Computed values

| formula | symmetry | case | theory | remark | result |
|---|---|---|---|---|---|
| BaRu2Sb2 | I4/mmm | - | HSE06 | - | density of states within about 0.2 eV of the Fermi level 0.229 states/eV per atom |
| MgRh5 | P-62m | under biaxial strain of +2% in the (0001) plane | r²SCAN+D3(BJ) | - | density of states within about 0.2 eV of the Fermi level 1.115 states/eV per atom; energy relative to the unstrained cell 13.49 meV/atom; mean in-plane stress, positive in tension 7.460 GPa |
| TaMoPt2 | Cmmm | - | PBEsol | - | density of states within about 0.2 eV of the Fermi level 0.726 states/eV per atom; mean Fermi velocity 3.879 10⁵ m/s; shear modulus (Hill average) 144.7 GPa; Young's modulus (Hill average) 371.5 GPa; Drude plasma energy (mean over directions) 5.259 eV; resistivity times mean free path, ρλ (mean over directions) 9.780 10⁻¹⁶ Ω m² |
| MgFeF6 | R-3 | - | PBEsol+SOC | doubtful: the average over energy may be far from the value at the Fermi level itself, and can even change the other way | density of states within about 0.2 eV of the Fermi level 0.620 states/eV per atom |